elemental ruthenium (Ru) (space group P63/mmc), W impurity on the (0001) surface, close-packed A step with fourfold microfacet, stepped (01-19) without reconstruction (A and B steps alternate, average terrace width 10.5 Å), step-attached W_ad, 8.1 Å of step per adatom by DFT-PBEsol => atomic magnetic moment of tungsten 0.0 μ_B
dititanium nitride (Ti2N) (space group P42/mnm), additional atom of tungsten, in a Ti site, the original Ti pushed off it by DFT (r2SCAN) => atomic magnetic moment of tungsten 0 μ_B, relaxation volume 11.1 Å^3, shortest W-N interatomic distance 2.05 Å